monoclinic HfZr3S2Se6 in Pm, monoclinic, neutral Se vacancy defect (VSe) (site 1 of 6), 24-atom simulation cell by PBE+D3(BJ) => mean radial displacement of the defect's first coordination shell (positive outward) 0.046 Å, maximum host-atom displacement Δr_max 0.095 Å
cubic V6GeSi in Pm-3, cubic, neutral Si vacancy defect (Va_Si), 32-atom simulation cell by GGA-PBE => mean radial displacement of the defect's first coordination shell (positive outward) 0.049 Å, maximum host-atom displacement Δr_max 0.066 Å
Li2TaNbO6 in R3, neutral Nb vacancy, 40-atom cell by GGA-PBEsol => mean radial displacement of the defect's first coordination shell (positive outward) 0.283 Å, maximum host-atom displacement Δr_max 0.684 Å
tetragonal BST50 in P4/mmm, tetragonal, neutral O vacancy defect (VO) (site 1 of 3), 30-atom simulation cell by GGA-PBE => mean radial displacement of the defect's first coordination shell (positive outward) 0.159 Å, maximum host-atom displacement Δr_max 0.162 Å
trigonal MoReS3Se in P3m1, trigonal, neutral Mo-on-Re antisite defect (MoRe), 24-atom simulation cell by PBE+D3(BJ) (remark: doubtful: the cells may differ in a second way, such as a distortion that only some of them made, so their differences needn't come from the stated change) => mean radial displacement of the defect's first coordination shell (positive outward) 0.008 Å, maximum host-atom displacement Δr_max 0.186 Å
monoclinic GaAl5P6 in Cm, monoclinic, neutral Al vacancy defect (VAl) (site 3 of 5), 36-atom simulation cell by r2SCAN meta-GGA => mean radial displacement of the defect's first coordination shell (positive outward) 0.010 Å, maximum host-atom displacement Δr_max 0.035 Å
PbZnO2 in P4/nmm, neutral Zn vacancy, 32-atom cell by GGA-PBEsol => mean radial displacement of the defect's first coordination shell (positive outward) 0.133 Å, maximum host-atom displacement Δr_max 0.223 Å
TiSi2O6 in C222, neutral Si vacancy, 36-atom cell by GGA-PBE => mean radial displacement of the defect's first coordination shell (positive outward) -0.292 Å, maximum host-atom displacement Δr_max 1.194 Å
tetragonal KNaLi2Se2 in P4mm, tetragonal, neutral Se vacancy defect (VSe) (site 2 of 2), 24-atom simulation cell by GGA-PBE => mean radial displacement of the defect's first coordination shell (positive outward) 0.022 Å, maximum host-atom displacement Δr_max 0.175 Å
monoclinic Hf2TiN3 in C2/m, monoclinic, neutral Hf-on-Ti antisite defect (HfTi), 36-atom simulation cell by GGA-PBE => mean radial displacement of the defect's first coordination shell (positive outward) 0.014 Å, maximum host-atom displacement Δr_max 0.076 Å
trigonal InGa3Se3S in P3m1, trigonal, neutral Se vacancy defect (VSe) (site 1 of 3), 32-atom simulation cell by PBE+D3(BJ) => mean radial displacement of the defect's first coordination shell (positive outward) -0.265 Å, maximum host-atom displacement Δr_max 0.274 Å
TiTaRu2 in Fm-3m, neutral Ta vacancy, 32-atom cell by GGA-PBE => mean radial displacement of the defect's first coordination shell (positive outward) 0.006 Å, maximum host-atom displacement Δr_max 0.106 Å
rhombohedral GaAlO3 in R3c, rhombohedral, neutral Ga vacancy defect (VGa), 40-atom simulation cell by GGA-PBEsol => mean radial displacement of the defect's first coordination shell (positive outward) 0.151 Å, maximum host-atom displacement Δr_max 0.210 Å
Zr3CN in R3c, neutral C-on-N antisite, 30-atom cell by r2SCAN meta-GGA => mean radial displacement of the defect's first coordination shell (positive outward) 0.018 Å, maximum host-atom displacement Δr_max 0.028 Å
AsSbSe3 in Pnma, neutral Se-on-Sb antisite, 40-atom cell by rVV10 => mean radial displacement of the defect's first coordination shell (positive outward) -0.041 Å, maximum host-atom displacement Δr_max 0.250 Å
trigonal W2SSe3 in P-3m1, trigonal, neutral W vacancy defect (VW) (next to 6 Se), 36-atom simulation cell by rev-vdW-DF2 => mean radial displacement of the defect's first coordination shell (positive outward) -0.037 Å, maximum host-atom displacement Δr_max 0.047 Å
monoclinic Co3Al8 in C2/m, monoclinic, neutral Al vacancy defect (VAl) (site 4 of 4), 33-atom simulation cell by DFT-LDA => mean radial displacement of the defect's first coordination shell (positive outward) -0.096 Å, maximum host-atom displacement Δr_max 1.199 Å
monoclinic SnSi4CGe4 in Cm, monoclinic, neutral Si-on-Ge antisite defect (SiGe) (site 2 of 4), 30-atom simulation cell by GGA-PBE => mean radial displacement of the defect's first coordination shell (positive outward) -0.041 Å, maximum host-atom displacement Δr_max 0.047 Å
orthorhombic GaAl2P2As in Imm2, orthorhombic, neutral As-on-P antisite defect (AsP), 30-atom simulation cell by GGA-PBEsol => mean radial displacement of the defect's first coordination shell (positive outward) 0.064 Å, maximum host-atom displacement Δr_max 0.068 Å
HfTa2Si6 in C222, neutral Ta vacancy, 36-atom cell by r2SCAN meta-GGA => mean radial displacement of the defect's first coordination shell (positive outward) -0.056 Å, maximum host-atom displacement Δr_max 0.144 Å
trigonal Co2NiSi6 in P-3m1, trigonal, neutral Si vacancy defect (VSi) (next to 3 Co, 1 Ni and 6 Si), 36-atom simulation cell by GGA-PBE => mean radial displacement of the defect's first coordination shell (positive outward) -0.007 Å, maximum host-atom displacement Δr_max 0.104 Å
rhombohedral TaNbCN in R3m, rhombohedral, neutral C-on-N antisite defect (CN), 28-atom simulation cell by GGA-PBEsol => mean radial displacement of the defect's first coordination shell (positive outward) -0.047 Å, maximum host-atom displacement Δr_max 0.050 Å
tetragonal MgPbO2 in P4mm, tetragonal, neutral Pb vacancy defect (VPb), 32-atom simulation cell by PBE+D3(BJ) => mean radial displacement of the defect's first coordination shell (positive outward) 0.557 Å, maximum host-atom displacement Δr_max 1.049 Å
monoclinic Ga3AsBi2 in Cm, monoclinic, neutral Ga-on-As antisite defect (GaAs), 30-atom simulation cell by GGA-PBEsol => mean radial displacement of the defect's first coordination shell (positive outward) -0.029 Å, maximum host-atom displacement Δr_max 0.117 Å